r²SCAN gives tetragonal Y<sub>2</sub>ON (I4<sub>1</sub>/amd) a net moment of 0.00 μB per atom.